1. Q³ α-cristobalite SiO$_{2}$(101) surface (4.9 SiOH nm⁻²), band of the antisymmetric C-H stretch of CH3 bonded to N (the lower in wavenumber of 2 such; one mode per cell) at the reacting site after the step O-HfCl3* + MeNH2 → O-HfCl2(NHMe)* + HCl (earlier: HfCl4 binds at O-H and loses Cl as HCl), simulation cell of 1.6 nm²: PBEsol (remark: such values missed their lab check in r2SCAN+rVV10; another conformer than in r2SCAN+rVV10; the product may have lower forms) wave number (harmonic) 2999 cm⁻¹
2. beta-silicon nitride, Al–vacancy defect pair (Al$_\text{Si}$–Va$_\text{N}$), charge -1, Cs symmetry, local vibrational mode: the highest of 2, mostly of atoms other than the defect's Al, in a phonon gap: PBEsol at r²SCAN's lattice (remark: its lab check passed, but had no case like this) wave number within the harmonic approximation 821 cm⁻¹
3. Mo(110) with no preadsorbed species, loss peak (mostly the antisymmetric stretch of H bonded to Mo and Si; the lower in wavenumber of 2 such) in the infrared difference spectrum (after less before, reacting groups only, field normal to the surface, 20 cm-1 line width) of the step SiH2Cl* → SiH2* + Cl* (earlier: SiH2Cl2 dissociates at its bond to Cl), simulation cell of 1.1 nm²: r²SCAN+rVV10 (remark: such values missed their lab check in r2SCAN+rVV10; the product may have lower forms) wave number (harmonic) 1020 cm⁻¹
4. Si(100)-(2×1)-H phase with all dimers doubly occupied as H–Si–Si–H, band of the C-H stretch of CH bonded to two C and Hf (8 modes per cell) at the reacting site after the step Si-H* + Hf(MeCp)2Me(OMe) → Si-Hf(MeCp)2(OMe)* + CH4, simulation cell of 1.2 nm²: PBEsol (remark: the product may have lower forms) intensity-weighted mean harmonic frequency 3134 cm⁻¹
5. saturated GaN(10$\bar{1}$0) with one Ga–NH$_{2}$ bond per topmost Ga and one N–H bond per topmost N, gain peak (mostly the N-H stretch of hydrogen-bonded NH bonded to Ga and Hf) in the infrared difference spectrum (after less before, reacting groups only, field normal to the surface, 20 cm-1 line width) of the step N-H* + HfCl4 → N-HfCl3* + HCl, simulation cell of 1.0 nm²: r²SCAN+rVV10 (remark: the product may have lower forms) wave number (harmonic) 3248 cm⁻¹
6. hydroxylated m-HfO$_{2}$(001) surface at a bridging OH coverage of 7.6 nm⁻², gain peak (mostly the O-H stretch of hydrogen-bonded OH bonded to two Hf; the higher in wavenumber of 2 such) in the infrared difference spectrum (after less before, reacting groups only, field normal to the surface, 20 cm-1 line width) of the step O-H* + (O)2HfCl2* → (O)3HfCl* + HCl (earlier: HfCl4 binds at O-H and loses Cl as HCl, then the grafted group loses Cl as HCl to another O-H; one surface proton had also moved), simulation cell of 1.1 nm²: r²SCAN+rVV10 (remark: such values missed their lab check in r2SCAN+rVV10; the product may have lower forms) wave number (harmonic) 3487 cm⁻¹
7. amorphous InGaZnO$_{4}$ surface carrying 6.9 × 10¹⁴ OH/cm², band of the O-H stretch of hydrogen-bonded OH bonded to Ga and In (one mode per cell) at the reacting site after the step O-MoO2Cl* + H2O → O-MoO2(OH)* + HCl (earlier: MoO2Cl2 binds at O-H and loses Cl as HCl), simulation cell of 1.2 nm²: r²SCAN+rVV10 (remark: such values missed their lab check in r2SCAN+rVV10; one small patch, and a learned potential made the glass; the product may have lower forms) wave number (harmonic) 3602 cm⁻¹, harmonic vibrational frequency upon H-to-D isotopic substitution 2624 cm⁻¹